{"formula": "gaseous CoCl2(AsH3)", "case": "name: (arsine)dichlorocobalt", "xc": "ωB97X-D3(BJ)", "Co partial atomic charge (Hirshfeld) [e]": 0.30, "Hirshfeld charge on each Cl atom [e]": -0.30, "Hirshfeld charge on the arsine ligand [e]": 0.30, "Hirshfeld spin density on Co": 2.64, "Hirshfeld spin population per Cl atom": 0.14, "Hirshfeld spin population on the arsine ligand": 0.10}
{"formula": "gaseous Co(tBu-dad)⁻", "case": "quintet, anion of: (1,4-di-tert-butyl-1,4-diazabutadiene)cobalt", "xc": "ωB97X-D3(BJ)", "remark": "a ground state's spin is unsure", "Co partial atomic charge (Hirshfeld) [e]": -0.04, "Hirshfeld charge on the 1,4-di-tert-butyl-1,4-diazabutadiene ligand [e]": -0.96, "Hirshfeld spin density on Co": 3.45, "Hirshfeld spin population on the 1,4-di-tert-butyl-1,4-diazabutadiene ligand": 0.55}
{"formula": "gaseous CoCl2(NHMe2)", "case": "name: dichloro(dimethylamine)cobalt", "xc": "ωB97X-D3(BJ)", "Co partial atomic charge (Hirshfeld) [e]": 0.34, "Hirshfeld charge on each Cl atom [e]": -0.32, "Hirshfeld charge on the dimethylamine ligand [e]": 0.30, "Hirshfeld spin density on Co": 2.68, "Hirshfeld spin population per Cl atom": 0.11, "Hirshfeld spin population on the dimethylamine ligand": 0.09}
{"formula": "gaseous Co(C2H4)2⁻", "case": "triplet, anion of: bis(ethylene)cobalt", "xc": "ωB97X-D3(BJ)", "Co partial atomic charge (Hirshfeld) [e]": 0.06, "Hirshfeld charge on each ethylene ligand [e]": -0.53, "Hirshfeld spin density on Co": 1.89, "Hirshfeld spin population on each ethylene ligand": 0.06}
{"formula": "gaseous Co(PF3)3", "case": "name: tris(trifluorophosphine)cobalt", "xc": "ωB97X-D3(BJ)", "Co partial atomic charge (Hirshfeld) [e]": -0.11, "Hirshfeld charge on each trifluorophosphine ligand [e]": 0.04, "Hirshfeld spin density on Co": 1.10, "Hirshfeld spin population on each trifluorophosphine ligand": -0.03}
{"formula": "gaseous CoO2⁺", "case": "triplet, rearranged, cation of: cobalt dioxide", "xc": "ωB97X-D3(BJ)", "remark": "lacks the spin-orbit correction", "Co partial atomic charge (Hirshfeld) [e]": 0.96, "Hirshfeld charge on each O atom [e]": 0.02, "Hirshfeld spin density on Co": 2.46, "Hirshfeld spin population per O atom": -0.23}
{"formula": "gaseous CoCp(C2H4)2⁻", "case": "doublet, anion of: (cyclopentadienyl)bis(ethylene)cobalt", "xc": "ωB97X-D3(BJ)", "Co partial atomic charge (Hirshfeld) [e]": 0.08, "Hirshfeld charge of the cyclopentadienyl ligand [e]": -0.46, "Hirshfeld charge on each ethylene ligand [e]": -0.31, "Hirshfeld spin density on Co": 1.42, "Hirshfeld spin density on the cyclopentadienyl ligand": 0.09, "Hirshfeld spin population on each ethylene ligand": -0.26}
{"formula": "gaseous Co(SiH3)(CO)2⁻", "case": "doublet, anion of: dicarbonyl(silyl)cobalt", "xc": "ωB97X-D3(BJ)", "Co partial atomic charge (Hirshfeld) [e]": -0.11, "net charge on the silyl ligand from Hirshfeld analysis [e]": -0.44, "Hirshfeld charge on each CO ligand [e]": -0.22, "Hirshfeld spin density on Co": 1.22, "Hirshfeld spin population of the silyl group": 0.00, "Hirshfeld spin population on each CO ligand": -0.11}
{"formula": "gaseous CoF2(OH)⁻", "case": "quartet, anion of: difluoro(hydroxo)cobalt", "xc": "ωB97X-D3(BJ)", "Co partial atomic charge (Hirshfeld) [e]": 0.28, "Hirshfeld charge on each F atom [e]": -0.45, "Hirshfeld charge on the hydroxyl group [e]": -0.38, "Hirshfeld spin density on Co": 2.69, "Hirshfeld spin population per F atom": 0.10, "Hirshfeld spin density on the hydroxide ligand": 0.12}
{"formula": "gaseous Co(MeCp)(CO)", "case": "name: carbonyl(methylcyclopentadienyl)cobalt", "xc": "ωB97X-D3(BJ)", "Co partial atomic charge (Hirshfeld) [e]": 0.14, "net charge on the methylcyclopentadienyl ligand from Hirshfeld population analysis [e]": -0.12, "carbonyl ligand Hirshfeld charge q(CO) [e]": -0.03, "Hirshfeld spin density on Co": 1.88, "Hirshfeld spin population of the methylcyclopentadienyl group": 0.14, "Hirshfeld N_α − N_β for the carbonyl ligand": -0.02}
{"formula": "gaseous CoCp(CO)2⁻", "case": "doublet, anion of: dicarbonyl(cyclopentadienyl)cobalt", "xc": "ωB97X-D3(BJ)", "Co partial atomic charge (Hirshfeld) [e]": -0.05, "Hirshfeld charge of the cyclopentadienyl ligand [e]": -0.46, "Hirshfeld charge on each CO ligand [e]": -0.24, "Hirshfeld spin density on Co": 1.21, "Hirshfeld spin density on the cyclopentadienyl ligand": 0.15, "Hirshfeld spin population on each CO ligand": -0.18}
{"formula": "gaseous CoMe(CO)2⁻", "case": "doublet, anion of: dicarbonyl(methyl)cobalt", "xc": "ωB97X-D3(BJ)", "Co partial atomic charge (Hirshfeld) [e]": -0.08, "q_Hirshfeld(CH₃) [e]": -0.40, "lowest carbonyl ligand Hirshfeld charge q(CO) [e]": -0.27, "maximum Hirshfeld ligand charge q_max(CO) [e]": -0.25, "Hirshfeld spin density on Co": 1.33, "net Hirshfeld spin population (α − β) on Me": 0.04}
{"formula": "gaseous CoCl(CO)3", "case": "name: tricarbonylchlorocobalt", "xc": "ωB97X-D3(BJ)", "remark": "a ground state's spin is unsure", "Co partial atomic charge (Hirshfeld) [e]": 0.08, "Cl partial atomic charge (Hirshfeld) [e]": -0.32, "Hirshfeld charge on each CO ligand [e]": 0.08, "Hirshfeld spin density on Co": 1.85, "Hirshfeld spin density on Cl": 0.14, "Hirshfeld spin population on each CO ligand": 0.00}
{"formula": "gaseous Co(SiH3)⁺", "case": "quartet, cation of: (silyl)cobalt", "xc": "ωB97X-D3(BJ)", "Co partial atomic charge (Hirshfeld) [e]": 0.71, "net charge on the silyl ligand from Hirshfeld analysis [e]": 0.28, "Hirshfeld spin density on Co": 2.80, "Hirshfeld spin population of the silyl group": 0.20}
{"formula": "gaseous CoCl2(NCMe)⁺", "case": "quintet, cation of: (acetonitrile)dichlorocobalt", "xc": "ωB97X-D3(BJ)", "Co partial atomic charge (Hirshfeld) [e]": 0.57, "Hirshfeld charge on each Cl atom [e]": 0.01, "Hirshfeld charge on the acetonitrile ligand [e]": 0.40, "Hirshfeld spin density on Co": 2.94, "Hirshfeld spin population per Cl atom": 0.49, "Hirshfeld spin population on the acetonitrile ligand": 0.09}
{"formula": "gaseous Co(CO)(NO)(N2)⁻", "case": "doublet, anion of: carbonyl(dinitrogen)(nitrosyl)cobalt", "xc": "ωB97X-D3(BJ)", "Co partial atomic charge (Hirshfeld) [e]": -0.12, "carbonyl ligand Hirshfeld charge q(CO) [e]": -0.29, "Hirshfeld charge on the nitrosyl ligand [e]": -0.40, "Hirshfeld charge on the dinitrogen ligand [e]": -0.19, "Hirshfeld spin density on Co": -0.90, "Hirshfeld N_α − N_β for the carbonyl ligand": 0.30}
{"formula": "gaseous Co(MeCp)(CO)2⁻", "case": "doublet, anion of: dicarbonyl(methylcyclopentadienyl)cobalt", "xc": "ωB97X-D3(BJ)", "Co partial atomic charge (Hirshfeld) [e]": -0.05, "net charge on the methylcyclopentadienyl ligand from Hirshfeld population analysis [e]": -0.47, "Hirshfeld charge on each CO ligand [e]": -0.24, "Hirshfeld spin density on Co": 1.20, "Hirshfeld spin population of the methylcyclopentadienyl group": 0.15, "Hirshfeld spin population on each CO ligand": -0.18}
{"formula": "gaseous CoCl2(OH)⁻", "case": "quartet, anion of: dichloro(hydroxo)cobalt", "xc": "ωB97X-D3(BJ)", "Co partial atomic charge (Hirshfeld) [e]": 0.27, "Hirshfeld charge on each Cl atom [e]": -0.45, "Hirshfeld charge on the hydroxyl group [e]": -0.36, "Hirshfeld spin density on Co": 2.67, "Hirshfeld spin population per Cl atom": 0.09, "Hirshfeld spin density on the hydroxide ligand": 0.15}
{"formula": "gaseous Co(SiH3)(CO)3", "case": "name: tricarbonyl(silyl)cobalt", "xc": "ωB97X-D3(BJ)", "Co partial atomic charge (Hirshfeld) [e]": -0.11, "net charge on the silyl ligand from Hirshfeld analysis [e]": 0.13, "lowest carbonyl ligand Hirshfeld charge q(CO) [e]": -0.03, "maximum Hirshfeld ligand charge q_max(CO) [e]": 0.03}
{"formula": "gaseous CoF2⁻", "case": "triplet, anion of: cobalt difluoride", "xc": "ωB97X-D3(BJ)", "Co partial atomic charge (Hirshfeld) [e]": -0.13, "Hirshfeld charge on each F atom [e]": -0.44, "Hirshfeld spin density on Co": 1.91, "Hirshfeld spin population per F atom": 0.05}
{"formula": "gaseous CoF(NH2)⁻", "case": "triplet, anion of: amidofluorocobalt", "xc": "ωB97X-D3(BJ)", "Co partial atomic charge (Hirshfeld) [e]": -0.14, "F partial atomic charge (Hirshfeld) [e]": -0.45, "amido ligand charge (Hirshfeld) [e]": -0.41, "Hirshfeld spin density on Co": 1.93, "Hirshfeld spin density on F": 0.04, "Hirshfeld spin population of the amido group": 0.03}
{"formula": "gaseous Co(CO)(NO)(PH3)", "case": "name: carbonyl(nitrosyl)(phosphine)cobalt", "xc": "ωB97X-D3(BJ)", "Co partial atomic charge (Hirshfeld) [e]": 0.04, "carbonyl ligand Hirshfeld charge q(CO) [e]": -0.04, "Hirshfeld charge on the nitrosyl ligand [e]": -0.21, "Hirshfeld charge of the phosphine ligand [e]": 0.21}
{"formula": "gaseous Co(CO)2(NO)(CNMe)⁻", "case": "doublet, anion of: dicarbonyl(methyl isocyanide)(nitrosyl)cobalt", "xc": "ωB97X-D3(BJ)", "Co partial atomic charge (Hirshfeld) [e]": -0.12, "lowest carbonyl ligand Hirshfeld charge q(CO) [e]": -0.24, "maximum Hirshfeld ligand charge q_max(CO) [e]": -0.22, "Hirshfeld charge on the nitrosyl ligand [e]": -0.39, "Hirshfeld charge on the methyl isocyanide ligand [e]": -0.03, "Hirshfeld spin density on Co": -0.66}
{"formula": "gaseous CoMe2⁻", "case": "triplet, anion of: dimethylcobalt", "xc": "ωB97X-D3(BJ)", "Co partial atomic charge (Hirshfeld) [e]": -0.10, "sum of Hirshfeld atomic charges within each CH3 ligand [e]": -0.45, "Hirshfeld spin density on Co": 1.99, "Hirshfeld spin population of each methyl group bound to the central atom": 0.01}
{"formula": "gaseous CoBr(CO)", "case": "name: bromo(carbonyl)cobalt", "xc": "ωB97X-D3(BJ)", "Co partial atomic charge (Hirshfeld) [e]": 0.28, "Br partial atomic charge (Hirshfeld) [e]": -0.33, "carbonyl ligand Hirshfeld charge q(CO) [e]": 0.04, "Hirshfeld spin density on Co": 2.06, "Hirshfeld spin density on Br": 0.01, "Hirshfeld N_α − N_β for the carbonyl ligand": -0.07}
{"formula": "gaseous Co(C2Me2)(CO)(NO)⁺", "case": "doublet, cation of: (2-butyne)(carbonyl)(nitrosyl)cobalt", "xc": "ωB97X-D3(BJ)", "Co partial atomic charge (Hirshfeld) [e]": 0.29, "Hirshfeld charge on the 2-butyne ligand [e]": 0.38, "carbonyl ligand Hirshfeld charge q(CO) [e]": 0.21, "Hirshfeld charge on the nitrosyl ligand [e]": 0.12, "Hirshfeld spin density on Co": 1.84, "Hirshfeld spin population on the 2-butyne ligand": 0.06}
{"formula": "gaseous CoF2Cl⁺", "case": "sextet, cation of: chlorodifluorocobalt", "xc": "ωB97X-D3(BJ)", "remark": "a ground state's spin is unsure", "Co partial atomic charge (Hirshfeld) [e]": 0.88, "Hirshfeld charge on each F atom [e]": -0.13, "Cl partial atomic charge (Hirshfeld) [e]": 0.38, "Hirshfeld spin density on Co": 3.17, "Hirshfeld spin population per F atom": 0.37, "Hirshfeld spin density on Cl": 1.09}
{"formula": "gaseous CoBr(CO)2⁻", "case": "doublet, anion of: bromodicarbonylcobalt", "xc": "ωB97X-D3(BJ)", "Co partial atomic charge (Hirshfeld) [e]": -0.12, "Br partial atomic charge (Hirshfeld) [e]": -0.45, "Hirshfeld charge on each CO ligand [e]": -0.22, "Hirshfeld spin density on Co": 1.19, "Hirshfeld spin density on Br": 0.07, "Hirshfeld spin population on each CO ligand": -0.13}
{"formula": "gaseous CoH(CO)2⁺", "case": "doublet, cation of: dicarbonylhydridocobalt", "xc": "ωB97X-D3(BJ)", "Co partial atomic charge (Hirshfeld) [e]": 0.45, "H partial atomic charge (Hirshfeld) [e]": 0.03, "Hirshfeld charge on each CO ligand [e]": 0.26, "Hirshfeld spin density on Co": 1.11, "Hirshfeld spin density on H": -0.08, "Hirshfeld spin population on each CO ligand": -0.02}
{"formula": "gaseous Co(SiCl3)(CO)⁻", "case": "doublet, anion of: carbonyl(trichlorosilyl)cobalt", "xc": "ωB97X-D3(BJ)", "Co partial atomic charge (Hirshfeld) [e]": -0.15, "Hirshfeld charge on the trichlorosilyl ligand [e]": -0.57, "carbonyl ligand Hirshfeld charge q(CO) [e]": -0.27, "Hirshfeld spin density on Co": 1.24, "Hirshfeld spin population on the trichlorosilyl ligand": 0.00, "Hirshfeld N_α − N_β for the carbonyl ligand": -0.24}
{"formula": "gaseous CoCl(CO)2⁻", "case": "doublet, anion of: dicarbonylchlorocobalt", "xc": "ωB97X-D3(BJ)", "Co partial atomic charge (Hirshfeld) [e]": -0.11, "Cl partial atomic charge (Hirshfeld) [e]": -0.44, "Hirshfeld charge on each CO ligand [e]": -0.22, "Hirshfeld spin density on Co": 1.22, "Hirshfeld spin density on Cl": 0.08, "Hirshfeld spin population on each CO ligand": -0.15}
{"formula": "gaseous Co(CO)2⁻", "case": "singlet, anion of: dicarbonylcobalt", "xc": "ωB97X-D3(BJ)", "remark": "a ground state's spin is unsure", "Co partial atomic charge (Hirshfeld) [e]": -0.25, "Hirshfeld charge on each CO ligand [e]": -0.38}